Simulation summary

CaSrP4 (C2) / DFT-PBEsol / heat of formation: -0.69 eV atom⁻¹
Sn4Ge2Se3Te3 (P2/m) / SCAN (remark: doubtful: it includes the strain energy of another functional's geometry) / heat of formation: -0.21 eV atom⁻¹
AlGa3P2As2 (Cm) / DFT-r2SCAN / heat of formation: -0.53 eV atom⁻¹
ScIn2GaN4 (Cmmm) / RPA@r²SCAN / heat of formation: -0.43 eV atom⁻¹
Al3W2C5 (R-3m) / PET-OMat-S (machine-learned potential) / heat of formation: 0.26 eV atom⁻¹
Sc2GeSe (P3m1) / OFR2 / heat of formation: -1.25 eV atom⁻¹
Cd2BiCl (R3m) / DFT-PBEsol / heat of formation: -0.18 eV atom⁻¹
Co3Mn (P-6m2) / DFT (LDA) (remark: doubtful: it includes the strain energy of another functional's geometry) / heat of formation: -0.02 eV atom⁻¹
Bi2Au3La3AsH3 (R3) / WC (remark: doubtful: it includes the strain energy of another functional's geometry) / heat of formation: -0.70 eV atom⁻¹
MgZnPbCrO6 (R3) / DFT-PBEsol / heat of formation: -1.70 eV atom⁻¹
In3NiCo2 (I4/mmm), ordered I4/mmm structure with 56% unlike-atom pairs / MACE-MPA-0 (machine-learned potential) / heat of formation: 0.05 eV atom⁻¹
Ga3Te4 (C2/m) / DFT-PBEsol / heat of formation: -0.19 eV atom⁻¹